DFT results

When an O atom (bonded to 3 Ga; 2.98 Å from the defect) at an O vacancy (charge 0; the missing O was bonded to 1 In, 1 Ga and 2 Zn; nearest metals Ga at 1.6 Å, Zn at 1.8 Å, In at 2.2 Å, Zn at 2.6 Å and Ga at 3.5 Å) in low-density amorphous InGaZnO4 (5.53 g/cm³) is calculated with HSE06 on r2SCAN geometries (remark: such values missed their lab check; a learned potential made the glass), the ¹⁷O NMR quadrupolar coupling parameter C_Q is 5.40 MHz.
When an O atom (bonded to 2 In, 1 Ga and 1 Zn; 3.36 Å from the defect) at interstitial H (charge +1; as a hydroxyl; nearest metals Zn at 2.3 Å, Zn at 2.3 Å, Zn at 2.5 Å, In at 2.6 Å and In at 2.7 Å) in In-Ga-Zn oxide (amorphous, 3:1:2 metal atomic ratio) is calculated with LAK on r2SCAN geometries (remark: such values missed their lab check; a learned potential made the glass), the ¹⁷O NMR quadrupolar coupling parameter C_Q is -1.64 MHz.
We ran HSE06 on r2SCAN geometries on an O atom (bonded to 4 In; 2.63 Å from the defect) at an O vacancy holding two H (charge +2; as one H on metal and a hydroxyl; the missing O was bonded to 4 In; nearest metals In at 2.0 Å, In at 2.3 Å, In at 2.4 Å, In at 3.0 Å and In at 3.7 Å) in amorphous In2O3 (remark: such values missed their lab check; a learned potential made the glass) and found that its ¹⁷O NMR quadrupolar coupling parameter C_Q is 2.92 MHz.
We ran HSE06 on r2SCAN geometries on an O atom (bonded to 3 In; 3.48 Å from the defect) at an O vacancy (charge 0; the missing O was bonded to 3 In and 1 Ga; nearest metals In at 1.7 Å, Ga at 1.7 Å, In at 2.6 Å, In at 2.8 Å and In at 3.5 Å) in In-Ga-Zn oxide (amorphous, 3:1:1 metal atomic ratio) (remark: such values missed their lab check; a learned potential made the glass) and found that its ¹⁷O NMR quadrupolar coupling parameter C_Q is 6.04 MHz.